CH3C(C)C/Ru(10-15) by rev-vdW-DF2 -> Bader charge on the adsorbate (net) -0.85 e, change in work function due to adsorption of one adsorbate per 1.35 nm² -0.14 eV, wavenumber of the stiffest harmonic adsorbate mode 3025 cm-1
the gas-phase dissociative electron attachment e⁻ + Al(allyl)Me2 → AlMe2 + allyl⁻ by ωB97M-V//ωB97X-D3(BJ) (remark: not checked against measurements) -> Eth (thermochemical, 0 K) 2.55 eV
the reaction CNC(CH3)(O)NC* → CNC(CH3)NC* + O* on Rh(111) by rev-vdW-DF2 -> TS C···O distance (bond cleavage) 1.64 Å, magnitude of the imaginary frequency at the transition state in the rigid-slab approximation 276 cm-1, q_ads(TS), net Bader charge -1.07 e, E_ZPE(TS) − E_ZPE(IS) -0.02 eV
rock-salt tin arsenide by r2SCAN with spin–orbit coupling (remark: not checked against measurements) -> spin-summed Fermi surface area 31.7 Å⁻², Fermi velocity averaged over the Fermi surface 15.2 ×10⁵ m/s, density of states at the Fermi level 0.311 states/(eV atom)
2×1-reconstructed (100) face of germanium with each row consisting of identically oriented OH–Ge–Ge–H dimers, band of the symmetric C-H stretch of CH3 bonded to C (3 modes per cell) at the reacting site after the step O-H* + Hf(NEtMe)4 → O-Hf(NEtMe)3* + HNEtMe, 1.3 nm² cell by DFT-PBEsol (remark: not checked against measurements; the product may have lower forms; rough, from few k-points) -> in-plane IR intensity per cell (x + y) 50 km/mol
clean p(2×2)-reconstructed Si0.5Ge0.5(100) surface with asymmetric dimers, AsH3 adsorbed, 1.22 nm² cell by transition-state theory on r2SCAN+rVV10 (remark: not checked against measurements; one random arrangement of the alloy) -> activation energy for molecular desorption from the Arrhenius equation at 250 °C 0.86 eV, log10 of the prefactor of molecular desorption in s⁻¹ at 250 °C 15.5, log10(k_des/s⁻¹) for molecular desorption at 150 °C 5.2, log10(k_des/s⁻¹) for molecular desorption at 250 °C 7.2, log10(k_des/s⁻¹) for molecular desorption at 350 °C 8.5, log10(k_des/s⁻¹) for molecular desorption at 450 °C 9.5
the aqueous cleavage of the Al-N bond of [Al(OH)3-NH2]⁻ (a cluster model of AlN in an alkali) by HF with H3O⁺, 3 further explicit waters, etchant at 1 mol/L, its parts already together, a path on which the metal first binds the new group by r2SCAN-D4/SMD//B3LYP-D4 (remark: this method missed its lab check; the change with temperature is unreliable; the metal has fewer neighbors than in many solids, so may react far more easily than its film; the metal may hold too few waters; ωB97M-V's barriers on metals are below measured ones) -> base-10 logarithm of the per-bond Eyring rate in s⁻¹ at 80 °C and a pre-associated etchant concentration of 1 mol L⁻¹ 8.8
aqueous-phase [CrF2(H2O)4]+, octahedral, quartet by ωB97M-V/SMD//B3LYP-D4 with 12 explicit outer waters -> total IAO charge on the outer water molecules 0.43 e
pseudomorphic Ni on bare cubic TaN(100) by DFT-PBEsol (remark: the same calculation in r2SCAN+rVV10 missed its lab check on wetting; a layer relaxed to another structure in this method; includes a change of the substrate itself; a soft, vacancy-free slab, unlike the real crystal; the slab's layers can slide, which moves energies by 0.2 eV) -> ΔE per atom for adding monolayer 3 from unstrained bulk metal 0.21 eV
adsorbed NH3 on the Mo–Si-terminated t-MoSi2(110) surface (t = tetragonal) by RPBE//rev-vdW-DF2 (remark: the same calculation in rev-vdW-DF2 missed its lab check on binding energies) -> harmonic Gibbs free energy of adsorption at 10 Pa and 200 °C 0.43 eV, harmonic Gibbs free energy of adsorption at 10 Pa and 300 °C 0.64 eV, harmonic Gibbs free energy of adsorption at 10 Pa and 400 °C 0.86 eV
amorphous oxide with a metal composition of In:Ga:Zn = 3:2:1, O atom (neighbours Ga at 1.89 Å (which has 4 O), In at 2.10 Å (5 O), In at 2.13 Å (4 O); 2.52 Å from the defect) at interstitial H (charge -1; as H on metal; nearest metals Zn at 1.8 Å, In at 1.9 Å, Ga at 2.9 Å, Zn at 3.1 Å and In at 3.1 Å) by HSE06 on r2SCAN geometries (remark: such values missed their lab check; a learned potential made the glass; usually not the lowest form at this charge) -> oxygen-17 quadrupolar coupling C_Q 6.10 MHz, ηQ 0.28
the reaction CCN* → C2* + N* on Al/Ir-terminated IrAl(110) by optB88-vdW//rev-vdW-DF2 (remark: not checked against measurements) -> ΔEr (each adsorbed species calculated separately) -0.14 eV